Calculated properties

Nb, slab cut parallel to the (110) plane, about 9 Å thick, with Au for the outermost Nb | DFT-LDA | electronic density of states near the Fermi level (within about 0.2 eV): 0.910 states/eV per atom
TaWGeSi3(010) [Amm2], 9.2 Å film | DFT (PBEsol) | electronic density of states near the Fermi level (within about 0.2 eV): 0.553 states/eV per atom